Computed values

formula  space group  system  experiment  method  remark  computed bandgap energy [eV]
Cd5HgS3Se3  Cm  -  -  HSE06 hybrid DFT  -  1.37
Sr2PdCuAs4  -  (110) film, thickness t ≈ 8 Å (ordered-cell indices), Ni substitution at the outermost Pd sites  -  optB88-vdW  -  0.00
Nb8Ir  Fmmm  -  -  HSE06 hybrid DFT  -  0.00
Ga4Al2AsSb5  C2  (1 0 0) surface plane, d_slab = 12.8 Å  -  HSE06 hybrid DFT  -  1.04
Ba2SrAu6  P6/mmm  -  -  HISS  -  0.00
RhPd5  P4/mmm  (1 0 1) surface plane, d_slab = 8.0 Å  -  MS-B86bl  -  0.00
Pb3S2Se  C2/c  (0 1 0) surface plane, d_slab = 12.7 Å  -  r2SCAN meta-GGA  -  1.35
CaC12  P6/mmm  sheet, N = 3 layers  bulk CaC12 (simple cubic): band gap = 0 eV (a metal, no gap)  vdW-DF-C09  -  0.00
W2Cr  -  (101) film, thickness ≈ 12 Å, indexed as {310} in the underlying cubic cell, Si substituted for the outermost W  -  r2SCAN meta-GGA  -  0.00
Ag3Pd3Cd2  Fmmm  -  -  DFT (PBEsol)  -  0.00
ordered W0.25Mo0.75C  Pmn21  (1 0 0) surface plane, d_slab = 7.2 Å  -  HISS  -  0.00
KAuCl4  P21/c  (0 0 1) surface plane, d_slab = 12.0 Å  -  HSE03  -  2.57
TiV2Si6  C222  (001) surface, 12.8 Å film  -  DFT-LDA  -  0.00
SrZn2Al2  I4/mmm  (100) surface, 8.4 Å film  -  DFT (PBEsol)  -  0.00
UOS  P4/nmm  (1 0 0) surface plane, d_slab = 9.4 Å  -  DFT (PBEsol)  doubtful  0.00
LaRuFeP2  I-4m2  -  -  HISS  -  0.00
WCr3  -  (110) film, thickness ≈ 8 Å, Mo substituted for the outermost Cr  -  HSE12  -  0.00
pyrochlore In2Ge2O7  -  -  In2Ge2O7 (C2/m): band gap = 4.43 eV  RS-DDH  -  3.55
Ca6Pt5Ag  -  (010) film, thickness ≈ 7 Å, indexed as {110} in the underlying cubic cell, Sr substituted for the outermost Ca  -  HSE06 hybrid DFT  -  0.00
AgAsO3  C2/m  (1 1 0) surface plane, d_slab = 12.2 Å  -  HISS  -  3.10
BeZnTeSe  Pmc21  -  -  r2SCAN meta-GGA  -  2.05
LiSrZnF6  P312  (11-20) surface plane, d_slab = 7.7 Å  -  r2SCAN+D4+SOC  -  0.00
BaNiRuGe2  I-4m2  (1 0 0) surface plane, d_slab = 8.1 Å  -  r2SCAN+rVV10  -  0.00
RbUAuTe3  Cmcm  (1 1 0) surface plane, d_slab = 8.3 Å  -  DFT (PBEsol)  -  0.00